Formula	System	Method	d(Fe–O_phenolic) [Å]
aqueous [Fe(C6H4O2)2]²⁻	square planar, quintet, ligand bound by 4 phenolic O; ligand, in any protonation state: catecholate	B3LYP-D4/C-PCM with no outer waters	2.017